Simulation summary

Be5Fe [F-43m, no. 216], (110)-oriented surface by DFT-r2SCAN => surface energy 2.24 J m-2
Ca5Ga2Sb6 [Pbam, no. 55] by r2SCAN+rVV10 => max. principal κ_L (300 K, BTE, r2SCAN) 2.52 W/(m·K)
MgSe4Zn3 [P-43m, no. 215] by DFT-HSE06 => a-axis lattice thermal conductivity at 300 K (BTE, HSE06) 13.05 W/(m·K), κ_ph,b (300 K, HSE06 BTE) 13.05 W/(m·K), HSE06 lattice thermal conductivity κ_lat in the c direction at 300 K from the phonon Boltzmann equation 13.05 W/(m·K), mean free path above which phonons carry half of the heat at 300 K (Boltzmann transport, HSE06) 101.8 nm, average isotopically pure lattice thermal conductivity at 300 K (BTE, HSE06) 13.75 W/(m·K), Γ_4ph/Γ_total of heat-carrying modes (300 K, BTE, HSE06) 15.0 %
CoMnO12V4 [C2, no. 5] by HSE06, on the structure from r2SCAN+U, of the electrons alone, at long wavelengths => birefringence Δn 0.046, refractive index n 2.026
Sb4Ta5 [I4/m, no. 87] by DFT-r2SCAN => enthalpy of formation -0.21 eV atom⁻¹
YAlO3 (yttrium monoaluminate) [Pnma, no. 62] by DFT-r2SCAN => CB to CB+1 separation ΔE at the CBM k-point 0.21 eV, smallest energy separation to the next band among states near the valence band maximum 0.00 eV, hole effective mass in the lightest direction 1.78 mₑ, effective hole mass m_h* along the direction of largest mass 3.81 mₑ, splitting between the spin-up and spin-down valence band maxima 0.00 eV, energy separation between the highest and second-highest valence bands at the VBM k-point 0.02 eV
AgBiPd3 [Cm, no. 8], (31-1)-oriented surface by r2SCAN+rVV10 => surface energy 1.18 J m-2
SnYZn [P63/mmc, no. 194] by r2SCAN+rVV10 => shear modulus of elasticity 51 GPa, modulus of elasticity 124 GPa